First-principles data

formula; space group; method; result
VRu2Rh8Ir; P4/mmm; r2SCAN, from the optical spectrum; plasma energy of the free electrons 6.09 eV
HfCo8; I4/mmm; phonons alone in PBEsol, with the spins held in order, at 300 K; "phonon-limited resistivity at 300 K 10.59 μΩ cm; phonon-limited mean free path of electrons at 300 K 21.8 nm"